First-principles data

LaPd4Sb2 in P42/mnm was studied in r²SCAN, where its bulk modulus equals 120 GPa.
Cu2Sc in I4/mmm was studied in r²SCAN, where its bulk modulus equals 112 GPa.
Ir4SrGe2 in P42/mnm was studied in r²SCAN, where its bulk modulus equals 188 GPa.
AsTe in Fm-3m was studied in r²SCAN, where its bulk modulus equals 68 GPa.
Within r²SCAN, BaMg3Zn2 in P6/mmm is found to have a bulk modulus of 37 GPa.
GeSb3S6 in R3 was studied in r²SCAN+rVV10, where its bulk modulus equals 20 GPa.
Ga5As3Se3 in Cm was studied in r²SCAN+rVV10, where its bulk modulus equals 54 GPa.
In5Rh3Y2 in Cmc21 was studied in r²SCAN, where its bulk modulus equals 101 GPa.
Mg2Ag6Sb in P42/mnm was studied in r²SCAN, where its bulk modulus equals 82 GPa.
Within r²SCAN+rVV10, Hg2CdTe2S in Imm2 is found to have a bulk modulus of 48 GPa.
Within GGA-PBEsol, NiSrSi3 in I4mm is found to have a bulk modulus of 100 GPa.
Within r²SCAN, AlRbF4 in Pmmn is found to have a bulk modulus of 50 GPa.
Zn2TaN3 in Cmc21 was studied in r²SCAN, where its bulk modulus equals 157 GPa.
Within r²SCAN, BiCaLi in Pnma is found to have a bulk modulus of 34 GPa.
Within r²SCAN, InAlO3 in P63/mmc is found to have a bulk modulus of 208 GPa.
Within r²SCAN+rVV10, Ca4SmO10B3 in Cm is found to have a bulk modulus of 111 GPa.
Within r²SCAN+rVV10, ordered PbTe0.5Se0.5 in R-3m is found to have a bulk modulus of 49 GPa.
BeZn3S4 in R3m was studied in r²SCAN+rVV10, where its bulk modulus equals 85 GPa.
Within r²SCAN+rVV10, SnB4S7 in Pmn21 is found to have a bulk modulus of 63 GPa.
Within r²SCAN, Rh4MgY3 in R-3m is found to have a bulk modulus of 117 GPa.
Within r²SCAN, ErSc(BO3)2 in R-3 is found to have a bulk modulus of 167 GPa.
MgPb2TeO6 in Fm-3m was studied in r²SCAN, where its bulk modulus equals 136 GPa.
Within r²SCAN, Ti3C2Sb in P63/mmc is found to have a bulk modulus of 169 GPa.
PbSi3 in P-4m2 was studied in r²SCAN+rVV10, where its bulk modulus equals 71 GPa.